Computed values

O interstitial migration in HfN in Fm-3m, no. 225 was studied in r2SCAN+rVV10 on rescaled r2SCAN geometries (remark: not checked against measurements), where its migration energy for three-dimensional diffusion excluding zero-point energy equals 2.49 eV and its activation energy for three-dimensional migration including r2SCAN zero-point energy equals 2.44 eV. F interstitial migration in W in Pm-3n, no. 223 was studied in r2SCAN+rVV10 on rescaled r2SCAN geometries (remark: not checked against measurements), where its migration energy for three-dimensional diffusion excluding zero-point energy equals 0.62 eV and its activation energy for three-dimensional migration including r2SCAN zero-point energy equals 0.61 eV. Within RPBE on rescaled r2SCAN geometries, B interstitial migration in TaC in Fm-3m, no. 225 (remark: not checked against measurements) is found to have a migration energy for three-dimensional diffusion excluding zero-point energy of 1.31 eV and an activation energy for three-dimensional migration including r2SCAN zero-point energy of 1.30 eV. Within RPBE on rescaled r2SCAN geometries, B interstitial migration in Mo in Im-3m, no. 229 (remark: the same calculation in r2SCAN missed its lab check on diffusivities) is found to have a migration energy for three-dimensional diffusion excluding zero-point energy of 1.20 eV and an activation energy for three-dimensional migration including r2SCAN zero-point energy of 1.16 eV. N interstitial migration in AlRu in Pm-3m, no. 221 was studied in PBEsol on rescaled r2SCAN geometries (remark: not checked against measurements), where its migration energy for three-dimensional diffusion excluding zero-point energy equals 1.83 eV and its activation energy for three-dimensional migration including r2SCAN zero-point energy equals 1.80 eV. Within PBEsol on rescaled r2SCAN geometries, C interstitial migration in ZrN in Fm-3m, no. 225 (host N pushed off its site and replaced by C in the relaxed initial state) (remark: not checked against measurements) is found to have a migration energy for three-dimensional diffusion excluding zero-point energy of 2.19 eV and an activation energy for three-dimensional migration including r2SCAN zero-point energy of 2.16 eV. Within DFT (r2SCAN), H interstitial migration in Cu in Fm-3m, no. 225 (remark: this method missed its lab check on activation energies) is found to have a migration energy for three-dimensional diffusion excluding zero-point energy of 0.37 eV and a migration energy for three-dimensional diffusion including zero-point energy of 0.41 eV. H migration by the interstitial mechanism in Os in P63/mmc was studied in r2SCAN+rVV10 on rescaled r2SCAN geometries (remark: the same calculation in r2SCAN missed its lab check on activation energies), where its migration energy for three-dimensional diffusion excluding zero-point energy equals 0.74 eV and its activation energy for three-dimensional migration including r2SCAN zero-point energy equals 0.82 eV. Within PBEsol on rescaled r2SCAN geometries, F migration by the interstitial mechanism in Ta in Im-3m (remark: not checked against measurements) is found to have a migration energy for three-dimensional diffusion excluding zero-point energy of 0.43 eV and an activation energy for three-dimensional migration including r2SCAN zero-point energy of 0.42 eV. O migration by the interstitial mechanism in Ru in P63/mmc was studied in r2SCAN+rVV10 on rescaled r2SCAN geometries (remark: the same calculation in r2SCAN missed its lab check on diffusivities; reaching this path from the most stable site may cost more), where its migration energy for three-dimensional diffusion excluding zero-point energy equals 1.45 eV and its activation energy for three-dimensional migration including r2SCAN zero-point energy equals 1.41 eV. Within PBEsol on rescaled r2SCAN geometries, S interstitial migration in AlNi in Pm-3m, no. 221 (remark: not checked against measurements; the small cell strains the saddle, raising its energy) is found to have a migration energy for three-dimensional diffusion excluding zero-point energy of 0.43 eV and an activation energy for three-dimensional migration including r2SCAN zero-point energy of 0.42 eV. H interstitial migration in RuO2 in P42/mnm, no. 136 was studied in RPBE on rescaled r2SCAN geometries (remark: not checked against measurements; run without spin, though r2SCAN would give the crystal moments), where its migration energy for three-dimensional diffusion excluding zero-point energy equals 1.21 eV and its activation energy for three-dimensional migration including r2SCAN zero-point energy equals 1.16 eV. H interstitial migration in AlTi2N in P63/mmc, no. 194 was studied in DFT (r2SCAN) (remark: not checked against measurements), where its migration energy for three-dimensional diffusion excluding zero-point energy equals 2.99 eV and its migration energy for three-dimensional diffusion including zero-point energy equals 3.07 eV. Cl interstitial migration in Al2Au in Fm-3m, no. 225 was studied in RPBE on rescaled r2SCAN geometries (remark: not checked against measurements; the barrier differs much at the rougher settings that chose the path; reaching this path from the most stable site may cost more), where its migration energy for three-dimensional diffusion excluding zero-point energy equals 0.18 eV and its activation energy for three-dimensional migration including r2SCAN zero-point energy equals 0.18 eV. Within DFT (r2SCAN), H interstitial migration in MoN in Pnma, no. 62 (remark: not checked against measurements) is found to have a migration energy for three-dimensional diffusion excluding zero-point energy of 0.58 eV and a migration energy for three-dimensional diffusion including zero-point energy of 0.60 eV. Within PBEsol on rescaled r2SCAN geometries, S interstitial migration in ScAl3 in Pm-3m, no. 221 (remark: not checked against measurements) is found to have a migration energy for three-dimensional diffusion excluding zero-point energy of 0.71 eV and an activation energy for three-dimensional migration including r2SCAN zero-point energy of 0.72 eV.